DFT results

Task: estimate the optB86b-vdW result for neutral antisite S on the Se sublattice (site 3 of 4) in Ga2SSe2 (P1) (30-atom host supercell).
Answer: calculated widest DOS gap near the Fermi level EF 1.070 eV and calculated occupied-unoccupied gap 1.070 eV

Q: What does r2SCANh give for MnO4Rh2 (Fd-3m)?
A: The calculated widest DOS gap near the Fermi level EF is 2.204 eV, the calculated occupied-unoccupied gap is 2.204 eV and the largest atomic spin magnetic moment is 4.458 Bohr magnetons.

Task: estimate the DFT (PBE) result for a Sn-on-As substitution in wurtzite AlAs (1/18 substitution).
Answer: calculated widest DOS gap near the Fermi level EF 1.130 eV and calculated occupied-unoccupied gap 0.000 eV
In the lab, undoped AlAs (F-43m) shows a band gap of 2.16 eV (298 K).

Q: What does DFT (PBEsol) give for a Cd-on-Al substitution (next to 1 As and 3 P) in Al3AsP2 (C222) (1/12 substitution)?
A: The calculated widest DOS gap near the Fermi level EF is 0.996 eV and the calculated occupied-unoccupied gap is 0.000 eV.

Task: estimate the PBE+D2 result for GeSb2Se4 (R3m).
Answer: calculated widest DOS gap near the Fermi level EF 0.243 eV and calculated occupied-unoccupied gap 0.243 eV

Q: What does GFN1-xTB (tight binding) give for a B-on-Si substitution (site 9 of 11) in GeSi11 (P3m1) (1/44 substitution)?
A: The calculated widest DOS gap near the Fermi level EF is 0.261 eV and the calculated occupied-unoccupied gap is 0.000 eV.

Q: What does DFT (PBEsol) give for ordered In0.5GaAl0.5O3 (Cm)?
A: The calculated widest DOS gap near the Fermi level EF is 2.303 eV and the calculated occupied-unoccupied gap is 2.303 eV.

Q: What does DFT (LDA) give for a neutral N vacancy in a sheet of B2InN3 (24-atom host supercell)?
A: The calculated widest DOS gap near the Fermi level EF is 0.998 eV and the calculated occupied-unoccupied gap is 0.508 eV.

Task: estimate the HSE06+D3(BJ)-ATM result for Al3AsIn3Sb5 (Pmm2).
Answer: calculated widest DOS gap near the Fermi level EF 1.021 eV and calculated occupied-unoccupied gap 1.021 eV

Q: What does HSE06@PBE give for a sheet of WS2?
A: The calculated widest DOS gap near the Fermi level EF is 2.584 eV and the calculated occupied-unoccupied gap is 2.584 eV.

Q: What does hybrid DFT (HSE06) give for CdSbS2Br (C2/m)?
A: The calculated widest DOS gap near the Fermi level EF is 2.278 eV and the calculated occupied-unoccupied gap is 2.278 eV.

Task: estimate the HSE06@PBE result for WMo3S5Se3 (Pm).
Answer: calculated widest DOS gap near the Fermi level EF 1.229 eV and calculated occupied-unoccupied gap 1.229 eV

Task: estimate the r2SCANh result for an In-on-Pb substitution in O6Pb2ScTa (Amm2) (1/8 substitution) (remark: doubtful).
Answer: calculated widest DOS gap near the Fermi level EF 1.512 eV

Task: estimate the PBE+rVV10L result for WMo3S8 (P1).
Answer: calculated widest DOS gap near the Fermi level EF 0.782 eV and calculated occupied-unoccupied gap 0.782 eV

Q: What does DFT (PBEsol) give for a neutral P-on-B antisite in GaBP2 (R3m) (28-atom cell)?
A: The calculated widest DOS gap near the Fermi level EF is 0.379 eV and the calculated occupied-unoccupied gap is 0.379 eV.

Task: estimate the DFT (LDA) result for a Ge-on-In substitution (site 1 of 2) in Ga2InN3 (P3m1) (1/6 substitution).
Answer: calculated widest DOS gap near the Fermi level EF 0.808 eV and calculated occupied-unoccupied gap 0.000 eV